First-principles data

ZrSn3S6Se2 [P3m1], P substituting for S (site 4 of 6), 1 in 18 by r2SCAN+rVV10 → net spin magnetisation per cell 1 μB, maximum atom-resolved spin moment 0.450 μB